Formula; Space group; Case; Method; Remark; Result
La3NiInSbS6; P1, no. 1; middle impurity pair; DFT (PBEsol); not the ground state; "cell spin magnetic moment 4 μ_B; maximum local spin moment 1.081 μ_B"
ordered VPtS0.5Se3.5; Pm, no. 6; Vac_Se^0 (site 6 of 7), 24-atom host supercell; HSE06+D3(BJ); -; "cell spin magnetic moment 2 μ_B; maximum local spin moment 1.311 μ_B"
TiSiO4; F-43m, no. 216; Li_i^0, 24-atom host supercell; BEEF-vdW; -; "cell spin magnetic moment 0.990 μ_B; maximum local spin moment 0.232 μ_B"
scheelite-type BaWO4; I4_1/a, no. 88; Bi_W, 1 out of 4; mBEEF; -; "cell spin magnetic moment 1 μ_B; maximum local spin moment 0.306 μ_B"
TaO2F; Imma, no. 74; Ti_Ta, 1 out of 8; DFT (PBEsol); doubtful; "cell spin magnetic moment 0.333 μ_B; maximum local spin moment 0.053 μ_B"
Sc4AgZnGa2; R-3m, no. 166; Ti_Sc (8-fold site), 1 out of 16; hybrid DFT (HSE06); doubtful; cell spin magnetic moment 2.48 μ_B
ordered W0.5Mo0.5Se2; P-6m2, no. 187; Fe_W, 1 out of 4; HISS; -; "cell spin magnetic moment 2 μ_B; maximum local spin moment 3.266 μ_B"
GeBi4Te7; P-3m1, no. 164; Pt_Bi (site 2 of 2), 1 out of 12; r²SCAN+rVV10; -; "cell spin magnetic moment 1 μ_B; maximum local spin moment 0.264 μ_B"
TiV3O8; Pm; neutral O vacancy (site 4 of 8), 24-atom cell; DFT (r2SCAN); -; "cell spin magnetic moment 8 μ_B; maximum local spin moment 1.325 μ_B"
NaAlSe2; C2/c, no. 15; Sb_Se, 1 out of 16; rMS-RPBEl; -; "cell spin magnetic moment 0.999 μ_B; maximum local spin moment 0.283 μ_B"
ZnSiO3; Ibam, no. 72; Mn_Si, 1 out of 8; AM05; -; "cell spin magnetic moment 3 μ_B; maximum local spin moment 2.506 μ_B"
orthorhombic LaTaO4; -; Rh_Ta, 1 out of 4; DFT (PBEsol); -; cell spin magnetic moment 2 μ_B
Sn2PtS3Se3; P3m1, no. 156; Ga_Sn (site 1 of 2), 25% Ga-doped; r²SCAN+rVV10; doubtful; "cell spin magnetic moment 0.163 μ_B; maximum local spin moment 0.093 μ_B"
ScPd2Ni; P4/mmm, no. 123; Pd_Sc^0, 32-atom host supercell; DFT (r2SCAN); doubtful; cell spin magnetic moment 4.693 μ_B
moganite (SiO2); -; Li_Si (site 2 of 2), 1 out of 18; DFT (PBEsol); -; "cell spin magnetic moment 3 μ_B; maximum local spin moment 0.606 μ_B"
wurtzite beryllium oxide; P63mc; Ag substituting for Be, 1 in 18; PBEsol+D3(BJ); -; "cell spin magnetic moment 1 μ_B; maximum local spin moment 0.358 μ_B"
ordered Hf0.5Zr0.25Ti0.25O2; Pm, no. 6; N_O (site 7 of 8), 6.25% N-doped; DFT (PBEsol); -; "cell spin magnetic moment 0.999 μ_B; maximum local spin moment 0.389 μ_B"
SrGeN2; I-42d, no. 122; V_Ge^0, 32-atom host supercell; DFT (PBEsol); -; "cell spin magnetic moment 4 μ_B; maximum local spin moment 0.519 μ_B"
SrWO4; C2/c, no. 15; Bi_W, 1 out of 4; r²SCAN+rVV10; -; "cell spin magnetic moment 1 μ_B; maximum local spin moment 0.271 μ_B"
ordered Mg0.375Zn0.625S0.875Se0.125; P3m1, no. 156; V_Zn^0 (site 1 of 5), 48-atom host supercell; DFT (r2SCAN); doubtful: the moment doesn't fit the electron count, so bands are partly filled on this k-mesh; "cell spin magnetic moment 1.897 μ_B; maximum local spin moment 0.291 μ_B"
TiMnPtAl; F-43m, no. 216; Sc_Ti, 1 out of 8; AM05; doubtful: the moment doesn't fit the electron count, so bands are partly filled on this k-mesh; "cell spin magnetic moment 0.779 μ_B; maximum local spin moment 0.151 μ_B"
MgZrRhIn; F-43m; neutral Mg-on-Zr antisite, 32-atom cell; r²SCAN+rVV10; doubtful: the moment doesn't fit the electron count, so bands are partly filled on this k-mesh; "cell spin magnetic moment 1.707 μ_B; maximum local spin moment 0.104 μ_B"
orthorhombic BaTiO3; -; Au_Ti, 1 out of 6; DFT (r2SCAN); -; "cell spin magnetic moment 1 μ_B; maximum local spin moment 0.357 μ_B"
TlMnAsI6; P312, no. 149; I_i^0, 27-atom host supercell; DFT (r2SCAN); -; "cell spin magnetic moment 14 μ_B; maximum local spin moment 4.595 μ_B"
Hf2Ir2CoNiAl2; P-4m2, no. 115; Pt_Ir (site 1 of 2), 1 out of 8; optPBE-vdW; doubtful; cell spin magnetic moment 4.649 μ_B
triclinic CuWO4; P-1, no. 2; Re_Cu, 1 out of 4; AK13; not the ground state; "cell spin magnetic moment 4 μ_B; maximum local spin moment 2.614 μ_B"
In3Al3PAs5; Pm, no. 6; Si_Al (next to 3 As and 1 P), 1 out of 6; DFT (PBEsol); doubtful; "cell spin magnetic moment 0.118 μ_B; maximum local spin moment 0.020 μ_B"
MnPd7; Fm-3m; neutral Pd vacancy (next to 12 Pd), 32-atom cell; DFT (r2SCAN); "not the ground state; doubtful"; cell spin magnetic moment 26.83 μ_B
BaCdOSe; P6_3mc, no. 186; Cu_Cd, 1 out of 8; DFT (r2SCAN); -; "cell spin magnetic moment 1 μ_B; maximum local spin moment 0.439 μ_B"
RbAgI2; I-4m2, no. 119; Te_I, 1 out of 18; DFT (LDA); -; "cell spin magnetic moment 1 μ_B; maximum local spin moment 0.643 μ_B"
H2P2ZrO6; -; N_O in a sheet, 1 out of 18; DFT (LDA); -; "cell spin magnetic moment 1 μ_B; maximum local spin moment 0.756 μ_B"
RbGeVCl6; P312; neutral Ge interstitial, 27-atom cell; DFT (PBEsol); -; "cell spin magnetic moment 8 μ_B; maximum local spin moment 2.252 μ_B"